DFT results

Q: What does HSE06-D3(BJ)//r2SCAN+rVV10 give for the reaction O-Ti(OiPr)3* + H2O → O-Ti(OH)(OiPr)2* + iPrOH (co-reactant's ligand exchange; following O-H* + Ti(OiPr)4 → O-Ti(OiPr)3* + iPrOH; the grafted Ti is bonded to one O and two OH of the surface) on hydroxylated α-Al2O3(0001) (15.3 bridging OH nm⁻²) (1.37 nm² cell) (remark: r2SCAN+rVV10 missed its lab check on barriers)?
A: The ΔE‡ relative to the adsorbed reactants is 1.19 eV, the TS energy relative to isolated reactants is 0.48 eV, the E(TS) − E(adsorbed products) is 0.79 eV and the effective barrier with desorption included (largest climb from any state to a later one along the reaction path) is 1.19 eV.